With HSE06 on r²SCAN geometries, we obtain for Mn on Si's site at the perfect 60° dislocation in Si [Fd-3m] (Burgers vector 1/2⟨110⟩, line along ⟨110⟩, glide plane (111), core structure: glide set, with a 5/7 ring and its core atoms paired along the line, one defect per 15.4 Å of line) (remark: not checked against measurements) a lowest-formation-energy charge state in the dislocation core, E_F at midgap of 0.00 e, an equilibrium charge state q in the bulk for E_F = E_VBM + E_g/2 of 0.00 e, an ε(+1/0) − E_VBM,bulk at the core of 0.40 eV, an ε(0/-1) − E_VBM,bulk at the core of 0.68 eV, a charge transition level ε(+1/0) in the bulk, relative to the VBM of 0.26 eV and a charge transition level ε(0/-1) in the bulk, relative to the VBM of 0.61 eV.

With DFT-r2SCAN, we obtain for an interstitial Sr in organosilicate glass (SiCOH), CH3/Si = 1/3 (E_F = E_g/2 above the VBM) (remark: not checked against measurements; the glass is a bond-switching model) a preferred charge state of 2 e.

With r²SCAN+rVV10 on r²SCAN geometries, we obtain for an interstitial Co in organosilicate glass (SiCOH) with CH2 making up a quarter of the inter-silicon bridges (E_F = E_g/2 above the VBM) (remark: not checked against measurements; the glass is a bond-switching model) a preferred charge state of 1 e.

Calculations on an additional Sr atom in phosphosilicate glass (PSG) containing one P atom for every eight Si atoms (E_F = E_g/2 above the VBM) with HSE06 on r²SCAN geometries (remark: not checked against measurements; the glass is a bond-switching model) yield a preferred charge state of 2 e.

With HSE06 on r²SCAN geometries, we obtain for a single interstitial Fe atom in a-HfO2 (E_F = E_g/2 above the VBM) (remark: not checked against measurements; a learned potential made the glass) a preferred charge state of 2 e.

With r²SCAN+rVV10 on r²SCAN geometries, we obtain for an Ag atom inserted into amorphous SiOCN containing 11% H (E_F = E_g/2 above the VBM) (remark: not checked against measurements; the glass is a bond-switching model) a preferred charge state of 1 e.

Calculations on an extra Y atom in amorphous SiBCN with 8% H (Fermi level at mid-gap) with DFT-r2SCAN (remark: not checked against measurements; the glass is a bond-switching model; the cell was lower at charge 0, which isn't counted; the guest binds to a flaw of the glass in some cells) yield a preferred charge state of 1 e.

Calculations on a single interstitial La atom in a-MgSiO3 (E_F = E_g/2 above the VBM) with r²SCAN+rVV10 on r²SCAN geometries (remark: not checked against measurements; a learned potential made the glass) yield a preferred charge state of 3 e.

Calculations on Cu on Ga's site at the P core of the Lomer edge dislocation in GaP [F-43m] (Burgers vector 1/2⟨110⟩, line along ⟨110⟩, glide plane (001), core structure: 5/7 ring, one defect per 15.4 Å of line) with HSE06 on r²SCAN geometries (remark: not checked against measurements; the crystal between the cell's cores is strongly sheared) yield a lowest-formation-energy charge state in the dislocation core, E_F at midgap of -2 e, an equilibrium charge state q in the bulk for E_F = E_VBM + E_g/2 of -2 e, a charge transition level ε(0/-1) in the bulk, relative to the VBM of 0.22 eV and a charge transition level ε(-1/-2) in the bulk, relative to the VBM of 0.80 eV.

With HSE06 on r²SCAN geometries, we obtain for Si-site Al at the Si core of the 90° Lomer dislocation in SiC [F-43m] (Burgers vector 1/2⟨110⟩, line along ⟨110⟩, glide plane (001), core structure: 5/7 ring, one defect per 12.3 Å of line) (remark: not checked against measurements; the crystal between the cell's cores is strongly sheared) a lowest-formation-energy charge state in the dislocation core, E_F at midgap of -1 e and an equilibrium charge state q in the bulk for E_F = E_VBM + E_g/2 of -1 e.

Calculations on Ge on Al's site at the Sb core of the 90° Shockley partial in AlSb [F-43m] (Burgers vector 1/6⟨112⟩, line along ⟨110⟩, glide plane (111), core structure: glide set, with the double-period reconstruction, one defect per 17.5 Å of line) with HSE06 on r²SCAN geometries (remark: not checked against measurements) yield a lowest-formation-energy charge state in the dislocation core, E_F at midgap of -2 e, an equilibrium charge state q in the bulk for E_F = E_VBM + E_g/2 of 1 e, a charge transition level ε(+1/0) in the bulk, relative to the VBM of 1.18 eV and a charge transition level ε(0/-1) in the bulk, relative to the VBM of 1.50 eV.

With DD-PBE0 on r²SCAN geometries, we obtain for an extra Ir atom in amorphous Si2N2O (Fermi level at mid-gap) (remark: not checked against measurements; a learned potential made the glass; no lower charge was tried; the guest binds to a flaw of the glass in some cells) a preferred charge state of -1 e.